zinc silicon nitride (ZnSiN2) in R-3m, #166, +0.5% [11-20] uniaxial strain | PET-OMat-S+D3(BJ) (machine-learned potential) | volume: 8.6 Å³/atom
MgAu3B in Pm-3m | DFT (LDA) | volume: 16.1 Å³/atom